crystal	symmetry	case	method	remark	strain normal to the (0001) plane [%]
alpha-Si$_{3}$N$_{4}$	-	-0.75% biaxial strain in the (0001) plane	GGA-PBE	-	0.419
Fe2O3	R-3c	-1% biaxial strain in the (0001) plane	GGA-PBEsol	-	1.242
Sn$_{2}$Si$_{4}$C$_{5}$Ge	P3m1	+1.5% biaxial strain in the (0001) plane	GGA-PBE	-	-0.569
Mo$_{2}$SeTe$_{3}$	P3m1	-0.75% biaxial strain in the (0001) plane	PBE+D3(BJ)	-	0.343
wurtzite CdS	-	+1.6% biaxial strain in the (0001) plane	GGA-PBE	-	-1.397
hcp Ir	-	-1% biaxial strain in the (0001) plane	GGA-PBE	-	0.906
NbWS2Se2	P-6m2	+2% biaxial strain in the (0001) plane	PBE+D3(BJ)	-	-0.639
CaCu5-type SrCu5	P6/mmm	+3% biaxial strain in the (0001) plane	r²SCAN	-	-2.552
α-Ta2C	P-3m1	+1% biaxial strain in the (0001) plane	GGA-PBEsol	-	-0.545
AlIn$_{2}$AsSb$_{2}$	P3m1	-0.8% biaxial strain in the (0001) plane	GGA-PBEsol	-	0.494
AlW$_{2}$Ti$_{2}$C$_{3}$	P3m1	+1.5% biaxial strain in the (0001) plane	r²SCAN	-	-1.003
Zn$_{2}$Co$_{3}$O$_{8}$	P6$_{3}$mc	-1% biaxial strain in the (0001) plane	r²SCAN	-	1.062
Zn$_{2}$SSe	P3m1	+1.6% biaxial strain in the (0001) plane	r²SCAN	-	-0.905
CdZn5O6	P3m1	-0.5% biaxial strain in the (0001) plane	GGA-PBE	-	0.452
LiCaGa	P-6m2	-0.8% biaxial strain in the (0001) plane	r²SCAN	-	0.443
wurtzite AlSb	-	+2.25% biaxial strain in the (0001) plane	LDA	-	-1.054
Sn$_{2}$SrAs$_{2}$	R$\bar{3}$m	-0.8% biaxial strain in the (0001) plane	GGA-PBEsol	-	0.749
GaBS2	P-6m2	-1.2% biaxial strain in the (0001) plane	rev-vdW-DF2	-	0.403
VReS4	#187	+1.5% equibiaxial strain in (0001)	PBE+D3(BJ)	-	-0.374
AgCaAs	P$\bar{6}$2m	+1.6% biaxial strain in the (0001) plane	GGA-PBE	-	-1.088
Ga$_{3}$InTeSe$_{3}$	P3m1	-0.75% biaxial strain in the (0001) plane	PBE+D3(BJ)	-	0.425
Sr2Hf7O16	R-3	-0.75% biaxial strain in the (0001) plane	GGA-PBE	-	0.568
Ga$_{2}$SeS	P$\bar{6}$m2	-1% biaxial strain in the (0001) plane	PBE+D3(BJ)	-	0.578
Ti$_{3}$Zr$_{2}$N$_{5}$	R$\bar{3}$m	-3% biaxial strain in the (0001) plane	GGA-PBEsol	-	2.538
hexagonal GeSb$_{4}$Te$_{7}$	-	+1.5% biaxial strain in the (0001) plane	rev-vdW-DF2	-	-1.596
Sn$_{3}$TiS$_{4}$Se$_{4}$	P3m1	-0.75% biaxial strain in the (0001) plane	PBE+D3(BJ)	-	0.564
grattarolaite (Fe$_{3}$PO$_{7}$)	R3m	-2.25% biaxial strain in the (0001) plane	GGA-PBEsol	not the ground state	2.278
Sn$_{2}$CSi	R3m	+0.5% biaxial strain in the (0001) plane	GGA-PBE	-	-0.198
Ta$_{5}$ZrHf$_{4}$Si$_{6}$	P3	+3.6% biaxial strain in the (0001) plane	GGA-PBEsol	-	-1.420
Al$_{3}$Sc$_{4}$N$_{7}$	R$\bar{3}$m	-1% biaxial strain in the (0001) plane	r²SCAN	-	0.340
ZnHg$_{4}$Se$_{5}$	R3m	+0.5% biaxial strain in the (0001) plane	GGA-PBEsol	-	-0.427
Hf$_{2}$CN	R$\bar{3}$m	-3% biaxial strain in the (0001) plane	GGA-PBEsol	-	1.928